DFT results

When the (111) surface of Nb3Bi (Pm-3n) is calculated with r2SCAN, the specific surface energy is 1.90 J/m^2.

When a (20-1) slab of zirconium tantalum selenide (ZrTa2Se6) (C2/m) is calculated with r2SCAN+D4, the specific surface energy is 0.14 J/m^2.